When Ti4V3Mo4 [C2/m] is calculated with DFT-r2SCAN, the elastic stiffness constant C11 is 231 GPa, the elastic stiffness constant C12 is 140 GPa, the elastic stiffness constant C13 is 116 GPa, the elastic stiffness constant C22 is 211 GPa, the elastic stiffness constant C23 is 112 GPa and the elastic stiffness constant C33 is 249 GPa.

We ran DFT-r2SCAN on Sc2Pd2Ga [C2/c] and found that its elastic stiffness constant C44 is 32.9 GPa, its elastic stiffness constant C55 is 35.5 GPa, its elastic stiffness constant C66 is 44.3 GPa, its elastic stiffness constant C15 is -18.7 GPa, its elastic stiffness constant C25 is 4.9 GPa and its elastic stiffness constant C35 is 2.0 GPa.

We ran DFT-r2SCAN on CaIrZnAl [C2/m] and found that its elastic stiffness constant C11 is 83.5 GPa, its elastic stiffness constant C12 is 27.6 GPa, its elastic stiffness constant C13 is 27.8 GPa, its elastic stiffness constant C22 is 122 GPa, its elastic stiffness constant C23 is 59.4 GPa and its elastic stiffness constant C33 is 94.5 GPa.

When Ca4EuO(BO3)3 [Cm] is calculated with DFT-r2SCAN, the elastic stiffness constant C11 is 168 GPa, the elastic stiffness constant C12 is 67.6 GPa, the elastic stiffness constant C13 is 83.0 GPa, the elastic stiffness constant C22 is 171 GPa, the elastic stiffness constant C23 is 67.6 GPa and the elastic stiffness constant C33 is 166 GPa.

When BaAgF6 [P-1] is calculated with DFT-r2SCAN, the elastic stiffness constant C44 is 32.6 GPa, the elastic stiffness constant C55 is 30.5 GPa, the elastic stiffness constant C66 is 24.3 GPa, the elastic stiffness constant C14 is 10.6 GPa, the elastic stiffness constant C15 is -0.1 GPa and the elastic stiffness constant C16 is -1.6 GPa.

When Ti2VMo6 [C2/m] is calculated with DFT-r2SCAN, the elastic stiffness constant C46 is 24.7 GPa.

We ran DFT-r2SCAN on SrRh2(P2O7)2 [P-1] and found that its elastic stiffness constant C24 is 17.7 GPa, its elastic stiffness constant C25 is 17.7 GPa, its elastic stiffness constant C26 is -16.5 GPa, its elastic stiffness constant C34 is -7.8 GPa, its elastic stiffness constant C35 is -4.1 GPa and its elastic stiffness constant C36 is -17.5 GPa.

We ran DFT-r2SCAN on Ni3Pt2Ga2 [C2/m] and found that its elastic stiffness constant C44 is 62.6 GPa, its elastic stiffness constant C55 is 66.7 GPa, its elastic stiffness constant C66 is 96.6 GPa, its elastic stiffness constant C15 is -16.8 GPa, its elastic stiffness constant C25 is -6.4 GPa and its elastic stiffness constant C35 is -4.6 GPa.

We ran DFT-r2SCAN on CaLaAg4 [Imm2] and found that its elastic stiffness constant C11 is 93.8 GPa, its elastic stiffness constant C12 is 39.3 GPa, its elastic stiffness constant C13 is 69.8 GPa, its elastic stiffness constant C22 is 74.3 GPa, its elastic stiffness constant C23 is 39.6 GPa and its elastic stiffness constant C33 is 91.3 GPa.

When CaCu2AgAs2 [P-3m1] is calculated with DFT-r2SCAN, the elastic stiffness constant C11 is 151 GPa, the elastic stiffness constant C12 is 76.9 GPa, the elastic stiffness constant C13 is 56.1 GPa, the elastic stiffness constant C33 is 68.3 GPa, the elastic stiffness constant C44 is 23.9 GPa and the elastic stiffness constant C14 is 21.0 GPa.

We ran DFT-r2SCAN on Ba10TiRu4O20 [Fmm2] and found that its elastic stiffness constant C11 is 212 GPa, its elastic stiffness constant C12 is 71.9 GPa, its elastic stiffness constant C13 is 68.7 GPa, its elastic stiffness constant C22 is 189 GPa, its elastic stiffness constant C23 is 71.8 GPa and its elastic stiffness constant C33 is 208 GPa.

We ran DFT-r2SCAN on La8Au2Si [C2/m] and found that its elastic stiffness constant C46 is -1.4 GPa.

We ran DFT-r2SCAN on LaY2C6 [C2/m] and found that its elastic stiffness constant C44 is 59.9 GPa, its elastic stiffness constant C55 is 110 GPa, its elastic stiffness constant C66 is 28.2 GPa, its elastic stiffness constant C15 is -108 GPa, its elastic stiffness constant C25 is 26.2 GPa and its elastic stiffness constant C35 is -5.1 GPa.

We ran DFT-r2SCAN on Ta2VW3 [P4/mmm] and found that its elastic stiffness constant C11 is 369 GPa, its elastic stiffness constant C12 is 196 GPa, its elastic stiffness constant C13 is 200 GPa, its elastic stiffness constant C33 is 373 GPa, its elastic stiffness constant C44 is 49.9 GPa and its elastic stiffness constant C66 is 57.5 GPa.

We ran DFT-r2SCAN on PbU2S5 [P2_1/c] and found that its elastic stiffness constant C11 is 84.5 GPa, its elastic stiffness constant C12 is 25.1 GPa, its elastic stiffness constant C13 is 42.6 GPa, its elastic stiffness constant C22 is 87.9 GPa, its elastic stiffness constant C23 is 34.8 GPa and its elastic stiffness constant C33 is 98.7 GPa.

We ran DFT-r2SCAN on FeRu6Al5 [Cmmm] and found that its elastic stiffness constant C11 is 405 GPa, its elastic stiffness constant C12 is 112 GPa, its elastic stiffness constant C13 is 155 GPa, its elastic stiffness constant C22 is 403 GPa, its elastic stiffness constant C23 is 159 GPa and its elastic stiffness constant C33 is 359 GPa.

When RbAuI6 [P-1] is calculated with r²SCAN+rVV10, the elastic stiffness constant C44 is 6.6 GPa, the elastic stiffness constant C55 is 10.3 GPa, the elastic stiffness constant C66 is 8.3 GPa, the elastic stiffness constant C14 is 1.6 GPa, the elastic stiffness constant C15 is 1.9 GPa and the elastic stiffness constant C16 is 1.2 GPa.

We ran DFT-r2SCAN on Y2Rh2Sn3 [C2/m] and found that its elastic stiffness constant C44 is 68.4 GPa, its elastic stiffness constant C55 is 48.6 GPa, its elastic stiffness constant C66 is 43.4 GPa, its elastic stiffness constant C15 is 4.5 GPa, its elastic stiffness constant C25 is -7.3 GPa and its elastic stiffness constant C35 is 17.8 GPa.

We ran DFT-r2SCAN on Sc4GeAsS2 [P2/m] and found that its elastic stiffness constant C44 is 75.8 GPa, its elastic stiffness constant C55 is 75.2 GPa, its elastic stiffness constant C66 is 60.8 GPa, its elastic stiffness constant C15 is -13.7 GPa, its elastic stiffness constant C25 is 14.4 GPa and its elastic stiffness constant C35 is 0.3 GPa.

When CuPtTe4 [P2/m] is calculated with r²SCAN+rVV10, the elastic stiffness constant C46 is 11.1 GPa.

We ran DFT-r2SCAN on TaNi4Al5 [P4/mmm] and found that its elastic stiffness constant C11 is 269 GPa, its elastic stiffness constant C12 is 128 GPa, its elastic stiffness constant C13 is 137 GPa, its elastic stiffness constant C33 is 240 GPa, its elastic stiffness constant C44 is 133 GPa and its elastic stiffness constant C66 is 106 GPa.

We ran DFT-r2SCAN on YIn5 [Cmmm] (remark: elastically unstable) and found that its elastic stiffness constant C11 is 63.1 GPa, its elastic stiffness constant C12 is 52.5 GPa, its elastic stiffness constant C13 is 47.8 GPa, its elastic stiffness constant C22 is 61.0 GPa, its elastic stiffness constant C23 is 53.1 GPa and its elastic stiffness constant C33 is 59.4 GPa.

We ran DFT-r2SCAN on LiGdP4O12 [C2/c] and found that its elastic stiffness constant C11 is 129 GPa, its elastic stiffness constant C12 is 36.6 GPa, its elastic stiffness constant C13 is 38.3 GPa, its elastic stiffness constant C22 is 134 GPa, its elastic stiffness constant C23 is 12.7 GPa and its elastic stiffness constant C33 is 113 GPa.

We ran DFT-r2SCAN on Hf4AlSnN2 [P-6m2] and found that its elastic stiffness constant C11 is 293 GPa, its elastic stiffness constant C12 is 84.5 GPa, its elastic stiffness constant C13 is 113 GPa, its elastic stiffness constant C33 is 280 GPa and its elastic stiffness constant C44 is 117 GPa.

We ran DFT-r2SCAN on NdZnTl [P6_3/mmc] and found that its elastic stiffness constant C11 is 143 GPa, its elastic stiffness constant C12 is 41.1 GPa, its elastic stiffness constant C13 is 39.5 GPa, its elastic stiffness constant C33 is 82.9 GPa and its elastic stiffness constant C44 is 53.0 GPa.

We ran DFT-r2SCAN on IrPt3Sn4 [P2/m] and found that its elastic stiffness constant C46 is 1.8 GPa.

We ran r²SCAN+rVV10 on In5Te6 [C2/m] and found that its elastic stiffness constant C46 is 5.3 GPa.

When Bi2SnS4 [C2/m] is calculated with r²SCAN+rVV10 (remark: elastically unstable), the elastic stiffness constant C44 is 1.2 GPa, the elastic stiffness constant C55 is 22.4 GPa, the elastic stiffness constant C66 is 32.2 GPa, the elastic stiffness constant C15 is -2.8 GPa, the elastic stiffness constant C25 is 2.1 GPa and the elastic stiffness constant C35 is -0.6 GPa.

When V5Si3 [I4/mcm] is calculated with DFT-r2SCAN, the elastic stiffness constant C11 is 431 GPa, the elastic stiffness constant C12 is 112 GPa, the elastic stiffness constant C13 is 103 GPa, the elastic stiffness constant C33 is 381 GPa, the elastic stiffness constant C44 is 109 GPa and the elastic stiffness constant C66 is 134 GPa.

We ran DFT-r2SCAN on Tl2SrTa2O7 [I4/mmm] (remark: elastically unstable) and found that its elastic stiffness constant C11 is 289 GPa, its elastic stiffness constant C12 is 50.8 GPa, its elastic stiffness constant C13 is 41.3 GPa, its elastic stiffness constant C33 is 63.0 GPa, its elastic stiffness constant C44 is -12.3 GPa and its elastic stiffness constant C66 is 72.2 GPa.

When TmNi2Ge2 [I4/mmm] is calculated with DFT-r2SCAN, the elastic stiffness constant C11 is 215 GPa, the elastic stiffness constant C12 is 73.6 GPa, the elastic stiffness constant C13 is 107 GPa, the elastic stiffness constant C33 is 210 GPa, the elastic stiffness constant C44 is 54.9 GPa and the elastic stiffness constant C66 is 38.4 GPa.

When SrN [C2/m] is calculated with DFT-r2SCAN, the elastic stiffness constant C46 is -2.7 GPa.